Crystal & Space group & Case & Theory & Remark & Anisotropic ¹⁸³W hyperfine coupling constant b (A∥ = a + 2b) [MHz] \\
\hline
HfZrO4 & Pc & Ga on Hf's site next to W on Hf's site, polar orthorhombic phase, Hf and Zr in alternate (001) planes, charge 0, spin 1/2, about C1 symmetry, nucleus: W with 7 O at 1.89 to 2.28 Å, part of the defect and with the most spin & hybrid DFT (HSE06) & transition-metal guests' couplings missed their lab check; the orbital term is left out, and may be large; the isotropic part lacks core polarization; in a test radical the isotropic part was over 25% off the all-electron value & -35.6 \\
ferroelectric orthorhombic HfO$_2$ & - & tungsten-for-hafnium substitution (W$_{\mathrm{Hf}}$), charge -3, spin 1/2, about C1 symmetry, nucleus: W with 5 O at 2.03 to 2.32 Å and 1 Hf at 2.92 Å, part of the defect and with the most spin & DD-PBE0 on HSE06 geometries & transition-metal guests' couplings missed their lab check; the electron may be partly the host's own; the orbital term is left out, and may be large; the isotropic part lacks core polarization & -24.4 \\